DFT results

| formula | space group | theory | result |
|---|---|---|---|
| C1 N1 V2 | P63/mmc, No. 194 | r²SCAN | calculated density 6.01 g/cm³; energy above the lowest-energy combination of other phases 67 meV per atom; atomisation energy per atom 6.35 eV atom⁻¹; D(E_F) 0.46 per eV per atom |
| ordered Rb0.5Li0.5Br | Cmcm, No. 63 | r2SCAN+rVV10 | calculated density 3.42 g/cm³; energy above the lowest-energy combination of other phases -2 meV per atom; atomisation energy per atom 3.22 eV atom⁻¹ |